Computed values

- LiBH3 (C2/m): r2SCAN, under hydrostatic pressure bulk modulus under hydrostatic pressure 31 GPa
- Dy3Fe2Si3 (Cmcm): r2SCAN, under hydrostatic pressure bulk modulus under hydrostatic pressure 92 GPa
- alpha-CoV2O6 (C2/m): r2SCAN+U, under hydrostatic pressure bulk modulus under hydrostatic pressure 32 GPa
- Mn2ZnGa (P4/mmm): r2SCAN, under hydrostatic pressure bulk modulus under hydrostatic pressure 90 GPa
- YAlO3 (Pnma): r2SCAN, under hydrostatic pressure bulk modulus under hydrostatic pressure 208.8 GPa
- Co2B (I4/mcm): r2SCAN, under hydrostatic pressure bulk modulus under hydrostatic pressure 279 GPa